Calculated properties

* reaction MoO2(NH2)2(g) + e⁻ → MoO2(NH2)⁻(g) + NH2(g): r2SCAN-D4//ωB97X-D3(BJ) (remark: not checked against measurements) thermochemical threshold at 0 K 2.36 eV
* gas-phase dissociative electron attachment e⁻ + ZrCl3(NHtBu) → ZrCl3 + NHtBu⁻: r2SCAN-D4//ωB97X-D3(BJ) (remark: not checked against measurements) thermochemical threshold at 0 K 3.37 eV
* the aqueous cleavage of the Si-O bond of Si(OH)F2-OH by F⁻, 3 further explicit waters, etchant at 1 mol/L, associative path: ωB97M-V/SMD//B3LYP-D4 (remark: this method missed its lab check) Gibbs free energy change for forming the third intermediate (adduct) from the isolated reactants at 25 °C 20.1 kJ mol⁻¹, Gibbs free energy of the fourth transition state (Si-O bond cleavage) relative to the separated reactants at 25 °C 22.8 kJ mol⁻¹
* Lu-substituted wurtzite AlN (41.7% cation-site substitution), fully relaxed, single Al28Lu20N48 SQS: HSE06 on r2SCAN+rVV10 geometries (remark: this method missed its lab check) calculated E_gap (counting any defect levels) 4.0 eV
* Ti_6 cluster on monolayer WSe2, not reacted with the substrate: PBEsol (remark: the same calculation in r2SCAN+rVV10 missed its lab check; rests on an intact structure that is metastable against reacting with the surface; the flat form isn't level) energy of the heaped or upright form less the flat-lying form -1.05 eV
* amorphous phase of In-Ga-Zn-O with 1:1:2 cation stoichiometry, O atom (bonded to 3 In; 2.89 Å from the defect) at an O vacancy holding one H (charge +1; as H on metal; the missing O was bonded to 3 In and 1 Zn; nearest metals Zn at 1.9 Å, In at 2.2 Å, In at 2.3 Å, In at 2.7 Å and Zn at 3.6 Å): r²SCAN (remark: such values missed their lab check; a learned potential made the glass; includes a lasting rearrangement of the glass) ¹⁷O quadrupole coupling constant (C_Q) 1.87 MHz, quadrupole asymmetry parameter η 0.76
* Co(tmeda)Cl2 adsorbed on Co/Si-terminated CoSi(100), tmeda: tetramethylethylenediamine: detailed balance with unit sticking on optB88-vdW//rev-vdW-DF2 (remark: the same calculation in rev-vdW-DF2 missed its lab check on binding energies) base-10 logarithm of the desorption rate constant in s⁻¹ at 200 °C -17.1, base-10 logarithm of the desorption rate constant in s⁻¹ at 300 °C -10.5, base-10 logarithm of the desorption rate constant in s⁻¹ at 400 °C -5.9
* orthorhombic Pca2₁ HfO2, (001)-oriented film, ε = -1% (biaxial), monodomain, x1 along the long cell axis, x3 along P referenced to fluorite: PBEsol (remark: not checked against measurements) elastic stiffness constant C11 433 GPa, elastic stiffness constant C22 407 GPa, elastic stiffness constant C33 407 GPa, elastic stiffness constant C23 142 GPa, elastic stiffness constant C13 134 GPa, elastic stiffness constant C12 180 GPa
* amorphous InGaZnO4 of low density (5.53 g/cm³), Zn atom (bonded to 4 O at 1.93 to 2.07 Å) (the higher in coupling of 2 such), defect-free, quenched sample 7: r²SCAN (remark: such values missed their lab check; a learned potential made the glass) ⁶⁷Zn NQCC (C_Q) 20.2 MHz, quadrupole asymmetry parameter η 0.50
* B-doped monoclinic ZrO2 (P21/c) with B on 6.25% of cation sites and charge-compensating vacancies on 1.56% of O sites, fully relaxed, single Zr30B2O63 SQS: LDA (remark: not checked against measurements) ε_∞ (mean) 5.10
* aniline adsorbed on α-cristobalite SiO2(101) with 4.9 Si-CH3 per nm², undissociated, 0.61 molecules/nm²: HSE06-D3//r2SCAN+rVV10 (remark: not checked against measurements) binding energy to the surface (negative if bound) -0.55 eV
* electron-impact cracking of Se(CF3)Cl gas to Se(CF3)⁺ + Cl + 2e⁻: r2SCAN-D4//ωB97X-D3(BJ) (remark: not checked against measurements) thermochemical threshold at 0 K 12.51 eV
* atomic P on the Ni-terminated δ-Ni2Si(100) surface, axes b < a < c, 1.9 P atoms/nm², most stable site: RPBE on rescaled rev-vdW-DF2 geometries (remark: the same calculation in rev-vdW-DF2 missed its lab check on pure metals; the clean slab may be magnetic) energy change on dissociating gaseous PH3 into one P adatom and 3/2 H2(g) (negative if energy is released) -0.96 eV
* SiHBr3 adsorbed on the Si-terminated HfSi(210) surface (b < c < a): detailed balance with unit sticking on optB88-vdW//rev-vdW-DF2 (remark: the same calculation in rev-vdW-DF2 missed its lab check on binding energies; some starts fell apart, so it may be short-lived) base-10 logarithm of the desorption rate constant in s⁻¹ at 200 °C -4.5, base-10 logarithm of the desorption rate constant in s⁻¹ at 300 °C -0.8, base-10 logarithm of the desorption rate constant in s⁻¹ at 400 °C 1.7
* Si in place of one Ta atom 0.6 Å below the N-terminated ε-TaN(10-11) surface: RPBE on rescaled rev-vdW-DF2 geometries (remark: the same calculation in rev-vdW-DF2 missed its lab check on pure metals; reference state: metastable, as a structure with a displaced host atom lies lower) E_segr from a like site at 3.7 Å depth to this site (negative if exothermic) -3.18 eV
* amorphous phase of In-Ga-Zn-O with 3:1:2 cation stoichiometry, Ga atom (neighbours O at 1.80, 1.82, 1.85 and 1.89 Å; nearest metal Zn at 2.84 Å; 2.59 Å from the defect) at interstitial H (charge 0; as H on metal; nearest metals Zn at 1.9 Å, In at 2.0 Å, Ga at 2.6 Å, In at 2.9 Å and Zn at 3.0 Å): r²SCAN (remark: a learned potential made the glass; the structure isn't a minimum in HSE06; this form is never the stable one in HSE06) s-projected atomic spin population (PAW sphere) -0.002 electrons, p-electron spin moment of the atom within its PAW sphere -0.003 electrons, n_d↑ − n_d↓ in the atom's PAW sphere 0.000 electrons